intermetallic Ti2MoSn (P4/mmm, #123)
functional: r2SCAN meta-GGA
crystallographic density Dx: 7.473 g cm⁻³
average nearest-neighbour interatomic distance: 2.788 Å
cell length a: 3.356 Å
lattice parameter c: 6.126 Å
average distance from the Mo site to its 14 nearest neighbors: 2.967 Å

Sc2O3 (Immm)
functional: r2SCAN meta-GGA
crystallographic density Dx: 3.654 g cm⁻³
average nearest-neighbour interatomic distance: 2.109 Å
cell length a: 3.123 Å
b lattice parameter: 4.047 Å
lattice parameter c: 9.917 Å
average distance from the Sc site to its 6 nearest neighbors: 2.121 Å
measured: Sc2O3 (Ia-3): density = 3.86 g/cm³ (calculated theoretical (pore-free) density)

intermetallic La6Cd3In (Pmm2, #25)
functional: GGA-PBEsol
crystallographic density Dx: 7.084 g cm⁻³
average nearest-neighbour interatomic distance: 3.085 Å
cell length a: 5.179 Å
b lattice parameter: 7.823 Å
lattice parameter c: 7.437 Å
average distance from the Cd site to its 9 nearest neighbors: 3.304 Å

tantalum chromium ruthenium nitride Ta2CrRuN2 (P4mm, #99)
functional: r2SCAN meta-GGA
crystallographic density Dx: 13.12 g cm⁻³
average nearest-neighbour interatomic distance: 2.101 Å
mean nearest-neighbour (NN) separation for chromium: 2.039 Å
mean nearest-neighbour (NN) separation for ruthenium: 2.103 Å

PbGeSeTe (R3m)
functional: GGA-PBEsol
crystallographic density Dx: 7.391 g cm⁻³
average nearest-neighbour interatomic distance: 2.910 Å
cell length a: 4.225 Å
lattice parameter c: 21.20 Å
average distance from the Ge site to its 6 nearest neighbors: 2.910 Å

scandium hafnium oxide ScHfO2 (P63/mmc, #194)
functional: r2SCAN meta-GGA
crystallographic density Dx: 9.318 g cm⁻³
average nearest-neighbour interatomic distance: 2.232 Å
cell length a: 3.025 Å
lattice parameter c: 11.49 Å
average distance from the O site to its 6 nearest neighbors: 2.262 Å

molybdenum aluminum tin carbide Mo4AlSnC2 (P-6m2, #187)
functional: r2SCAN meta-GGA
crystallographic density Dx: 8.200 g cm⁻³
average nearest-neighbour interatomic distance: 2.303 Å
cell length a: 3.104 Å
lattice parameter c: 13.43 Å
average distance from the Mo site to its 3 nearest neighbors: 2.122 Å

CaSn2Te3 (P-3m1)
functional: r2SCAN meta-GGA
crystallographic density Dx: 5.565 g cm⁻³
average nearest-neighbour interatomic distance: 3.196 Å
cell length a: 4.520 Å
lattice parameter c: 11.13 Å
average distance from the Ca site to its 6 nearest neighbors: 3.202 Å

Ba4CaTe5 (R-3m)
functional: r2SCAN meta-GGA
crystallographic density Dx: 4.902 g cm⁻³
average nearest-neighbour interatomic distance: 3.445 Å
cell length a: 4.895 Å
lattice parameter c: 60.11 Å
average distance from the Ca site to its 6 nearest neighbors: 3.299 Å

intermetallic Sc4Au3 (R-3m, #166)
functional: r2SCAN meta-GGA
crystallographic density Dx: 8.576 g cm⁻³
average nearest-neighbour interatomic distance: 2.832 Å
cell length a: 4.723 Å
lattice parameter c: 23.17 Å
average distance from the Au site to its 8 nearest neighbors: 2.901 Å

lithium tantalum niobium oxide Li2TaNbO6 (R3, #146)
functional: GGA-PBEsol
crystallographic density Dx: 6.062 g cm⁻³
average nearest-neighbour interatomic distance: 1.931 Å
cell length a: 5.138 Å
lattice parameter c: 13.79 Å
average bond length from Nb to its 6 closest atoms: 1.992 Å
average bond length from Ta to its 6 closest atoms: 1.994 Å

Hf2TaCN2 (I4mm, #107)
functional: r2SCAN meta-GGA
crystallographic density Dx: 13.88 g cm⁻³
average nearest-neighbour interatomic distance: 2.221 Å
cell length a: 3.189 Å
lattice parameter c: 13.60 Å
average distance from the Ta site to its 6 nearest neighbors: 2.251 Å

ordered Mg0.5Cd0.5Te (P-4m2, #115)
functional: r2SCAN meta-GGA
crystallographic density Dx: 4.714 g cm⁻³
average nearest-neighbour interatomic distance: 2.813 Å
cell length a: 4.611 Å
lattice parameter c: 12.99 Å
average distance from the Te site to its 4 nearest neighbors: 2.820 Å

intermetallic AgRhPt2Al4 (P4mm, #99)
functional: r2SCAN meta-GGA
crystallographic density Dx: 10.12 g cm⁻³
average nearest-neighbour interatomic distance: 2.636 Å
cell length a: 3.100 Å
lattice parameter c: 12.10 Å
average distance from the Ag site to its 8 nearest neighbors: 2.773 Å

sodium cadmium tin telluride Na2CdSnTe4 (I-4, #82)
functional: r2SCAN meta-GGA
crystallographic density Dx: 4.260 g cm⁻³
average nearest-neighbour interatomic distance: 2.859 Å
cell length a: 7.236 Å
lattice parameter c: 11.73 Å
average distance from the Te site to its 4 nearest neighbors: 2.956 Å

SnGeSi (Cm)
functional: r2SCAN meta-GGA
crystallographic density Dx: 4.765 g cm⁻³
average nearest-neighbour interatomic distance: 2.475 Å
average bond length from Ge to its 4 closest atoms: 2.570 Å
average bond length from Sn to its 4 closest atoms: 2.621 Å

Y4Ti4SiGe3 (I4mm, #107)
functional: r2SCAN meta-GGA
crystallographic density Dx: 5.253 g cm⁻³
average nearest-neighbour interatomic distance: 2.802 Å
cell length a: 5.731 Å
lattice parameter c: 15.27 Å
average bond length from Ge to its 9 closest atoms: 2.893 Å
average bond length from Si to its 9 closest atoms: 2.878 Å

PbH2CdO2Cl2 (P3m1, #156)
functional: HSE06 hybrid DFT
crystallographic density Dx: 5.173 g cm⁻³
average nearest-neighbour interatomic distance: 1.769 Å
cell length a: 3.901 Å
lattice parameter c: 10.34 Å
average distance from the Pb site to its 3 nearest neighbors: 2.440 Å

ordered Sn0.875Si0.125 (R3m, #160)
functional: r2SCAN meta-GGA
crystallographic density Dx: 5.357 g cm⁻³
average nearest-neighbour interatomic distance: 2.749 Å
cell length a: 4.547 Å
lattice parameter c: 44.61 Å
average distance from the Sn site to its 4 nearest neighbors: 2.799 Å

gold tin antimonide AuSnSb (Pmn21, #31)
functional: r2SCAN meta-GGA
crystallographic density Dx: 9.379 g cm⁻³
average nearest-neighbour interatomic distance: 2.737 Å
cell length a: 4.255 Å
b lattice parameter: 5.380 Å
lattice parameter c: 6.766 Å
average distance from the Au site to its 6 nearest neighbors: 2.766 Å

MgZn5CdO7 (Cm)
functional: r2SCAN meta-GGA
crystallographic density Dx: 5.535 g cm⁻³
average nearest-neighbour interatomic distance: 1.983 Å
cell length a: 23.48 Å
b lattice parameter: 3.262 Å
lattice parameter c: 4.600 Å
conventional-cell β: 101.3 deg

intermetallic MgTaAu2 (I4/mmm, #139)
functional: r2SCAN meta-GGA
crystallographic density Dx: 14.18 g cm⁻³
average nearest-neighbour interatomic distance: 2.835 Å
cell length a: 4.631 Å
lattice parameter c: 6.543 Å
average distance from the Au site to its 12 nearest neighbors: 2.981 Å

ScGe2SbSe5 (P3m1)
functional: r2SCAN+rVV10
crystallographic density Dx: 5.225 g cm⁻³
average nearest-neighbour interatomic distance: 2.657 Å
cell length a: 3.865 Å
lattice parameter c: 17.36 Å
average distance from the Sb site to its 6 nearest neighbors: 2.891 Å

MgHg2Se2Te (Imm2, #44)
functional: HSE06 hybrid DFT
crystallographic density Dx: 6.453 g cm⁻³
average nearest-neighbour interatomic distance: 2.646 Å
cell length a: 4.434 Å
b lattice parameter: 13.23 Å
lattice parameter c: 6.239 Å
average distance from the Hg site to its 4 nearest neighbors: 2.722 Å